Simulation summary

We ran a constant relaxation time in r2SCAN with spin-orbit coupling on Zr2N2Po in No. 11 (temperature: 300) and found that its Seebeck coefficient without doping at 300 K is 128 μV/K.